Simulation summary

Q: What does PBEsol give for wurtzite GaN with 16.7% Ca and 16.7% Ti on the cation sublattice ((0001) film, 0% epitaxial strain, one Ga₃₂Ca₈Ti₈N₄₈ SQS supercell) (remark: not checked against measurements)?
A: The electromechanical coupling factor kt² is 4.3 %.

Task: estimate the ωB97X-D3(BJ) result for gaseous SnMe2(vinyl)⁻ (singlet, anion of: dimethyl(vinyl)tin).
Answer: net atomic charge of tin in the Hirshfeld scheme -0.03 e, Hirshfeld partial charge on each Me ligand -0.30 e and Hirshfeld charge on the vinyl group -0.36 e

Task: estimate the r²SCAN-D4//ωB97X-D3(BJ) result for the gas-phase dissociative electron attachment e⁻ + SiPhF2 → SiF2 + Ph⁻ (remark: not checked against measurements).
Answer: thermodynamic threshold energy at 0 K 1.46 eV

Q: What does HSE06 on r²SCAN geometries give for an O atom (bonded to 2 In, 1 Ga and 1 Zn at 1.88 to 2.31 Å) in In-Ga-Zn oxide (amorphous, 5:1:6 metal atomic ratio) (melt-quench model no. 4, without defects) (remark: such values missed their lab check; a learned potential made the glass)?
A: The ¹⁷O quadrupole coupling C_Q (eQV_zz/h) is -2.51 MHz.

Task: estimate the HSE06 result for a vanadium dopant on a Zr site in Pb₂ZrTiO₆ (PZT 50/50) (space group R3m, #160) (remark: less sure for a partly filled d or f shell; a charge may not be stable; the carriers may be the host's own; the host's gap is unsure; this method missed its lab check).
Answer: (2-/3-) defect level above the top of the valence band 3.17 eV and (2-/3-) defect level below the bottom of the conduction band 0.76 eV

Task: estimate the TASK result for an O vacancy with added 2 H near the interface of amorphous HfO2 on amorphous InGaZn4O7 (0.6 Å into the amorphous InGaZn4O7 from interface 1) (remark: one site in one model; shallow levels aren't counted; the passivant doesn't stay bonded at the defect; a nearby site is lower; a lower state of another sort isn't counted).
Answer: energetically favored charge state with the Fermi level at the top of the valence band of amorphous InGaZn₄O₇ 4 e and charge state of lowest formation energy at the conduction band minimum of amorphous InGaZn₄O₇ 2 e

Q: What does r²SCAN on HSE06 geometries give for an O-on-N antisite (O_N) in sinoite (disilicon dinitride oxide) (q = 0, S = 1/2, approximately C1 symmetry) (remark: this charge is never the stable one)?
A: The total nitrogen spin population is 0.21 electrons, the total oxygen spin population is 0.14 electrons and the total silicon spin population is 0.65 electrons.

Task: estimate the RPBE ΔSCF on r²SCAN+rVV10 geometries result for a Mo atom (in ClMoO2; bonded to 2 O and Cl, and to Ir of the surface) of the adsorbed product of the step MoO2Cl2 → MoO2Cl* + Cl* on adsorbate-free Ir(111) (adsorbate coverage of 0.98 per nm²) (remark: its lab check passed, but had no case like this; its calibration, in a metal, may not carry over; the product may have lower forms; less sure for a transition metal in a compound).
Answer: Mo 3d5/2 core-level binding energy (CLBE, Fermi-level reference, aligned to one measured peak) 229.48 eV